First-principles data

Task: estimate the revTPSS result for CoCd2TeO6 [No. 225] (at the lattice parameters of CoPb2TeO6).
Answer: density of states within about 0.2 eV of the Fermi energy 0.608 states/eV per atom, spin polarization near the Fermi level -93.78 % and maximum local spin moment 2.622 Bohr magnetons

Task: estimate the r²SCAN result for ordered Al0.5In0.5As [No. 164].
Answer: density of states within about 0.2 eV of the Fermi energy 0.442 states/eV per atom

Task: estimate the GGA-PBEsol result for Sr2Fe2OS2F2 [No. 139] (nonmagnetic calculation).
Answer: density of states within about 0.2 eV of the Fermi energy 1.103 states/eV per atom

Q: What does GGA-PBE give for Hf5Al2C3 [No. 166] (P = 4 GPa)?
A: The density of states within about 0.2 eV of the Fermi energy is 0.272 states/eV per atom.